DFT results

1. MgCdSe2 [P4/mmm]: GGA-PBEsol bulk elastic modulus 69 GPa